According to r2SCAN meta-GGA, Ti3Ge (I4/mmm, No. 139) has a net magnetization of 0.0 μ_B/atom.
According to r2SCAN+U, CuFeO(PO4) (Pnma, No. 62) has a Vzz at the P nucleus of -1.32 ×10²¹ V/m² and a ηQ(P) of 0.94.
At the r2SCAN shifted to the HSE06 gap level, ZnHfO3 (R-3c, No. 167) shows a refractive index perpendicular to the c axis at 589 nm of 2.05 and a real part of the refractive index for E ∥ c at 589 nm of 2.02.
According to r2SCAN meta-GGA, YScAu2 (P4/mmm, No. 123) has an atomic volume of 21 Å³/atom.
At the r2SCAN meta-GGA level, Mg3PdIn (C2/m, No. 12) shows a formation energy per atom of -0.4 eV per atom.
At the r2SCAN shifted to the HSE06 gap level, NiIrSe6 (P-1) shows a calculated energy difference ΔE (absorption onset minus band gap) of 0.20 eV, a lowest photon energy with direct absorption coefficient α_dir ≥ 10 μm⁻¹ of 1.11 eV, an α_dir(589 nm) of 12 per μm and an ideal solar cell efficiency η (thickness L = 0.5 μm, direct absorption) of 24.5 %.
At the r2SCAN meta-GGA level, Ba3Ga2Si2 (Immm, No. 71) shows a calculated band gap of 0.0 eV.
According to r2SCAN+rVV10, Hf3Po2 (I4/mmm, No. 139) has an interband imaginary permittivity ε″ at 3 eV of 14 and an interband imaginary permittivity ε″ at 5 eV of 11.
According to r2SCAN meta-GGA, ScAuAl2 (P4/mmm, No. 123) has an average interband ε₂ between 800 and 2500 nm of 27.
At the r2SCAN meta-GGA level, Sc6Ir2Ga (Immm, No. 71) shows a L* value of 77, a CIELAB a* (+ red, − green) of 0.00, a b* of 4 and a C* of 4.
According to r2SCAN meta-GGA, ScMgIrZn (F-43m, No. 216) has an interband imaginary permittivity ε″ at 3 eV of 16 and an interband imaginary permittivity ε″ at 5 eV of 11.
At the r2SCAN meta-GGA level, Ti2Ta2Nb3 (C2/m, No. 12) shows a Ti-3d N(EF) per eV per Ti atom of 1.62, a Ta-5d N(EF) per eV per Ta atom of 1.14 and a Nb-4d N(EF) per eV per Nb atom of 1.25.